Simulation summary

[PBEsol] Ti3Ni3PtBi4 (Cm): formation energy referenced to the I-42m phases of Ti3Pt4Bi4 and Ti3Ni4Bi4 = 8.786 meV per atom
[HSE06] Ti3NiPt3Bi4 (Cm): formation energy referenced to the I-42m phases of Ti3Pt4Bi4 and Ti3Ni4Bi4 = 5.800 meV per atom